Simulation summary

* reaction [Cu(H<sub>2</sub>O)<sub>4</sub>]⁺ + C<sub>5</sub>H<sub>7</sub>NO<sub>4</sub>²⁻ ⇌ [Cu(C<sub>5</sub>H<sub>7</sub>NO<sub>4</sub>)(H<sub>2</sub>O)]⁻ + 3 H<sub>2</sub>O in aqueous solution, ligand, in any protonation state: L-glutamate: PBE0-D3(BJ)/SMD//B3LYP-D4 with no outer waters (remark: the same calculation in ωB97M-V/SMD missed its lab check; the method's mean absolute error on like measurements is 8.8 log units) log K for binding at 25 °C 14.8
* complexation reaction [PtCl4(H2O)2] + Cl⁻ ⇌ [PtCl5(H2O)]⁻ + H2O in aqueous solution: DLPNO-CCSD(T)/CBS//B3LYP-D4 plus ωB97M-V/SMD solvation with no outer waters (remark: the same calculation in ωB97M-V/SMD missed its lab check; the method's mean absolute error on like measurements is 9.5 log units) log K for binding at 25 °C 14.1